When the band of the O-H stretch of OH bonded to Hf (the highest in wavenumber of 3 such; one mode per cell) at the reacting site after the step O-Hf(NEtMe)(OH)2* + H2O → O-Hf(OH)3* + HNEtMe (earlier: Hf(NEtMe)4 binds at O-H and loses NEtMe as HNEtMe, then H2O replaces the grafted group's NEtMe with OH, releasing HNEtMe (twice)) on SiO$_2$(101) (α-cristobalite, 4.9 single silanols/nm²) (in-plane cell area of 1.6 nm²) is calculated with DFT-PBEsol (remark: such values missed their lab check in r2SCAN+rVV10; the product may have lower forms), the harmonic wavenumber is 3825 cm-1.